First-principles data

PBEsol predicts that BaRh<sub>2</sub> [I4<sub>1</sub>/amd] has a heat of formation of 0.1 eV per atom. r2SCAN predicts that CsLaSnH [Cmcm] has a heat of formation of -0.5 eV per atom. r2SCAN predicts that K<sub>2</sub>PdAs<sub>2</sub> [Cmcm] has a magnetic moment per atom of 0.0 Bohr magnetons per atom. HSE06 gives Pd(IO3)2 [P-1] a calculated minimum direct energy gap of 3.00 eV. r²SCAN+rVV10 gives Ca11Te9Br4 [C2/m] a heat of formation of -2.0 eV per atom. HSE06 gives monoclinic TlAsSe₂ [P2₁, no. 4] a calculated E<sub>g</sub> of 1.6 eV. G₀W₀@r²SCAN predicts that Rb<sub>2</sub>ScInO<sub>4</sub> [P2/m] (start: r²SCAN) has a lowest direct r2SCAN+G0W0 bandgap of 5.06 eV and a r2SCAN-based G0W0 direct–fundamental gap difference of 0.15 eV. PBEsol predicts that cubic double perovskite Sr<sub>2</sub>AlNbO<sub>6</sub> has a magnetic moment per atom of 0.0 Bohr magnetons per atom.